Computed values

* Ti8Al4CN3 (space group P-3m1), Ga substituting for Al (site 1 of 2), 8.33% Ga: r²SCAN lattice constant a 3.002 Å, cell length c 27.20 Å, average bond length at the dopant site (12 nearest neighbors) 2.915 Å, volume change per atom -0.120 %
* zinc-blende GaSb (space group F-43m): PBEsol lattice constant a 6.112 Å, ρ 5.572 g/cm³, mean NN distance 2.646 Å, average distance between Sb and its 4 nearest neighbours 2.646 Å [observed: a = 6.096 Å (zincblende, 298 K), density = 5.61 g/cm³ (cubic)]
* TaSi4C5 (space group Imm2), P(Si) defect (site 2 of 2), 12.5% P doping: PBEsol lattice constant a 3.078 Å, lattice parameter b 15.85 Å, cell length c 4.467 Å, average bond length at the dopant site (4 nearest neighbors) 1.808 Å, volume change per atom -0.988 %
* tantalum niobium vanadium nitride TaNbVN3 (space group P3m1), S(N) defect (next to 3 Ta and 3 V), 1 of 12 replaced: LDA lattice constant a 2.895 Å, cell length c 8.396 Å, average bond length at the dopant site (6 nearest neighbors) 2.267 Å, volume change per atom 3.735 %
* vanadium sulfide V5S4 (space group I4/m), Te(S) defect, 1 of 12 replaced: r²SCAN lattice constant a 9.005 Å, cell length c 3.202 Å, average bond length at the dopant site (6 nearest neighbors) 2.641 Å, volume change per atom 2.778 %
* zirconium nickel antimonide Zr3Ni3Sb4 (space group I-43d), Pt(Ni) defect, 1 of 12 replaced: r²SCAN lattice constant a 9.128 Å, average bond length at the dopant site (8 nearest neighbors) 2.751 Å, volume change per atom 1.152 %
* L10 CoNi: PBEsol lattice constant a 2.424 Å, cell length c 3.530 Å, ρ 9.412 g/cm³, mean NN distance 2.424 Å, minimum nearest-neighbour distance 2.424 Å
* A15-type V3Ge, Si(Ge) defect, 1 of 8 replaced: PBEsol lattice constant a 4.700 Å, average bond length at the dopant site (12 nearest neighbors) 2.593 Å, volume change per atom -0.425 %